Calculated properties

According to DFT-r2SCAN, the (1 0 0) surface of tetragonal Cu₃Au₄Al (space group I4/mmm, no. 139) has a surface formation energy of 1.2 J m-2.
According to r2SCAN+rVV10, monoclinic CaTe₂O₅ (space group P2₁/c, no. 14) has a bulk modulus of 36 GPa.
At the DFT-r2SCAN level, KNb3O8 (space group Cmcm) shows a theoretical energy band gap of 3.1 eV. As measured, it has an optical gap of 3.06 eV (solid-state synthesis, photocatalyst powder).
At the DFT-r2SCAN level, orthorhombic Ta₄Mo₃Ir (space group Pmmm, no. 47) (remark: 63% if the elements aren't told apart) shows a fractional area of the dominant set of symmetry-equivalent faces on the Wulff polyhedron of 37.9 %.
At the r2SCAN+U level, tetragonal SrMg₂₄Zn₄Ni₃O₃₂ (space group I4/mmm, no. 139) shows a G of 115 GPa and a Young's modulus of 282 GPa.
According to DFT-r2SCAN, the (3 1 1̄) surface of monoclinic HfNb₃C₄ (space group C2/m, no. 12) has a WF of 3.5 eV.
According to r2SCAN+rVV10, trigonal Na₂SO₃ (space group P3̄, no. 147) has a bulk modulus of 50 GPa.
At the r2SCAN+rVV10 level, the (1 1 1) surface of orthorhombic Pd₃Se (space group Cmcm, no. 63) shows a surface formation energy of 1.1 J m-2.
At the DFT-r2SCAN level, the (10-10) surface of La3AgSiS7 (space group P63) shows a VBM depth below vacuum of 5.6 eV.
According to a fit to the RPA's screening (on r2SCAN's bands), weberite-type La3TaO7 (space group Cmcm) has a screening wave vector of 1.40 Å⁻¹.
According to r2SCAN+U+rVV10, the (1 1 4) surface of tetragonal EuMoO₄ (space group I4₁/a, no. 88) has a surface formation energy of 0.8 J m-2.
According to DFT-r2SCAN, Zr2ZnAl3 (space group R-3m) has a theoretical energy band gap of 0.0 eV.
According to DFT-r2SCAN, orthorhombic Na₂ZnS₂ (space group Ibam, no. 72) has a ΔHf of -1.2 eV/atom.
According to r2SCAN+rVV10, rhombohedral LiAsF₆ (space group R3̄, no. 148) has a ρ of 3.70 g/cm³, an E_hull (compound itself excluded from the hull) of -141 meV per atom and a cohesive energy per atom of 3.88 eV/atom.
At the r2SCAN+U level, monoclinic Ba₃V₄O₁₃ (space group C2/c, no. 15) shows a net spin moment of 0.0 μ_B/atom.
According to DFT-r2SCAN, Ti3RuPd4 (space group P4/mmm) has a ΔHf of -0.7 eV/atom.